Calculated properties

| Formula | Symmetry | Case | experiment | Method | Remark | Result |
|---|---|---|---|---|---|---|
| Mo2 Nb2 Si10 Ta1 | Fmmm, #69 | neutral tantalum-on-niobium antisite defect, periodic cell with 45 atoms | - | vdW-DF3-opt1 | - | electronic DOS in a window of about ±0.4 eV centered on the Fermi energy 0.283 states/eV per atom |
| Ni | Fm-3m | - | ordered moment 0.6 μB (fcc, for Ni, 0 K, neutron diffraction) | DFT (PBEsol) | - | electronic DOS in a window of about ±0.4 eV centered on the Fermi energy 1.502 states/eV per atom; spin polarization ratio near the Fermi energy -67.08 %; maximum spin magnetic moment on a single atom 0.644 μ_B |
| Nb1 Se5 Te1 Ti2 | Cm, #8 | - | - | HSE06 hybrid DFT | - | electronic DOS in a window of about ±0.4 eV centered on the Fermi energy 0.367 states/eV per atom |
| Al1 Ga2 Y6 | P-62m, #189 | neutral vacancy on the yttrium sublattice (12-fold site), periodic cell with 27 atoms | - | HSE06 hybrid DFT | - | electronic DOS in a window of about ±0.4 eV centered on the Fermi energy 0.933 states/eV per atom |
| Pt2 Si1 | I4/mmm, #139 | gallium replacing platinum, dopant: Ga, 3.12% | - | r2SCAN+SOC | - | electronic DOS in a window of about ±0.4 eV centered on the Fermi energy 0.305 states/eV per atom |
| Cu3 Ga3 Hf2 Ti1 | Amm2, #38 | - | - | HSE06 hybrid DFT | - | electronic DOS in a window of about ±0.4 eV centered on the Fermi energy 0.264 states/eV per atom; energy relative to the composition-weighted average of HfCuGa and TiCuGa in their P-62m forms 4.067 meV per atom |
| Co2Ni2GeSi3 | Pm | neutral Si-on-Ge antisite, 32-atom cell | - | AM05 | - | electronic DOS in a window of about ±0.4 eV centered on the Fermi energy 0.358 states/eV per atom |
| C2 Cr3 Mo3 N10 W6 | Cm, #8 | - | - | DFT (PBEsol) | - | electronic DOS in a window of about ±0.4 eV centered on the Fermi energy 0.462 states/eV per atom; energy relative to the composition-weighted average of W2MoCrN4 and W2MoCrC4 in their P-62m forms -24.96 meV per atom |
| Ir3 La2 Mn1 | R-3m, #166 | platinum replacing iridium, 1/12 substitution | - | DFT (PBEsol) | - | electronic DOS in a window of about ±0.4 eV centered on the Fermi energy 0.691 states/eV per atom; spin polarization ratio near the Fermi energy -8.49 %; net spin magnetization integrated over the cell 11.11 μ_B; maximum spin magnetic moment on a single atom 2.900 μ_B |
| ordered TiNiGe0.25Si0.75 | Pm, #6 | scandium replacing titanium (next to 1 Ge, 6 Ni and 4 Si), dopant: Sc, 12.5% | - | revTPSS | - | electronic DOS in a window of about ±0.4 eV centered on the Fermi energy 0.576 states/eV per atom |
| Ta2CrB6 | P6/mmm | - | - | HSE06 hybrid DFT | - | electronic DOS in a window of about ±0.4 eV centered on the Fermi energy 0.178 states/eV per atom; spin polarization ratio near the Fermi energy -2.10 %; maximum spin magnetic moment on a single atom 2.823 μ_B |
| Ti3Sn | Pm-3m | Sc substituting for Ti, 8.33% Sc | - | optPBE-vdW | - | electronic DOS in a window of about ±0.4 eV centered on the Fermi energy 1.504 states/eV per atom |
| Au1 Ga4 Pt3 Y2 | P-4m2, #115 | neutral vacancy on the platinum sublattice (5-fold site), periodic cell with 30 atoms | - | MS-PBEl | - | electronic DOS in a window of about ±0.4 eV centered on the Fermi energy 0.525 states/eV per atom |
| Hg1 Se1 Sn1 | Cmme, #67 | neutral selenium-on-tin antisite defect, periodic cell with 24 atoms | - | rev-vdW-DF2 | doubtful: the cell's symmetry or starting geometry may have kept it from a lower structure | electronic DOS in a window of about ±0.4 eV centered on the Fermi energy 0.277 states/eV per atom |
| Ge3 Ir1 La2 | P6/mmm, #191 | potassium replacing lanthanum (next to 12 Ge), 1/8 substitution | - | r2SCAN meta-GGA | - | electronic DOS in a window of about ±0.4 eV centered on the Fermi energy 0.423 states/eV per atom |
| B1 Ni6 Si2 | P31m, #157 | - | - | r2SCAN+rVV10 | - | electronic DOS in a window of about ±0.4 eV centered on the Fermi energy 0.459 states/eV per atom |